At the HSE06 level, interstitial hydrogen near the interface between amorphous HfO2 and the underlying amorphous SiO2 (2.3 Å from interface 2 in a-SiO2, bonded to 1 O for q = +1 and to 1 Si for q = -1) (remark: one site in one model; a metastable level; includes a wider rearrangement of the stack; the H stays a proton, with its electrons on the stack's own atoms; its depth differs with its charge; this method missed its lab check) shows an E(+1/0) − E_V, with E_V of amorphous HfO2 of 5.13 eV, a conduction band minimum of amorphous HfO2 minus the (+1/0) charge transition level of 0.43 eV, an E(+1/0) − E_V, with E_V of amorphous SiO2 of 5.62 eV and a conduction band minimum of amorphous SiO2 minus the (+1/0) charge transition level of 1.85 eV.